We ran GGA-PBEsol on Co3Ni3Sn4Te2S2 (Cm) and found that its atomic volume is 16.7 Å³/atom.